{"compound": "Pb₃S₂Se", "space_group": "Immm", "method": "DFT-LDA", "heat of formation [eV per atom]": -0.6}
{"compound": "ordered Cs₀.₅Rb₀.₅NaS", "space_group": "P4mm", "method": "vdW-DF2", "heat of formation [eV per atom]": -1.3}
{"compound": "BNbW", "space_group": "Cmcm", "method": "optB86b-vdW", "heat of formation [eV per atom]": -0.5}
{"compound": "Ba₂O₆TaZr", "space_group": "Fm3̄m", "method": "DFT-LDA", "heat of formation [eV per atom]": -3.5}
{"compound": "KBaAs", "space_group": "P63/mmc", "method": "PET-OMat-S (machine-learned potential)", "heat of formation [eV per atom]": -0.8}
{"compound": "AlNb₂Ru₃", "space_group": "Cmmm", "method": "r2SCAN meta-GGA", "heat of formation [eV per atom]": -0.5}
{"compound": "Pb4SnS4Se", "space_group": "R-3m", "method": "PET-MAD-S 1.6 (machine-learned potential)", "heat of formation [eV per atom]": -0.6}
{"compound": "Al₆As₅P", "space_group": "P4̄m2", "method": "TM", "heat of formation [eV per atom]": -0.4}
{"compound": "TaCoCu4", "space_group": "F-43m", "method": "r²SCAN+rVV10", "remark": "doubtful: it includes the strain energy of another functional's geometry", "heat of formation [eV per atom]": 0.1}
{"compound": "BaGeSb", "space_group": "P-6m2", "method": "PET-MAD-S 1.6 (machine-learned potential)", "heat of formation [eV per atom]": -0.7}
{"compound": "HfPt₂V", "space_group": "Imma", "method": "DFT (PBEsol)", "heat of formation [eV per atom]": -0.6}
{"compound": "La₂O₁₂Ta₂Y₃", "space_group": "C2/m", "method": "DFT (PBEsol)", "heat of formation [eV per atom]": -3.4}